LaBN2 in #2; r²SCAN; density: 5.79 g/cm³; energy above competing phases: -12 meV/atom; cohesive energy: 6.48 eV/atom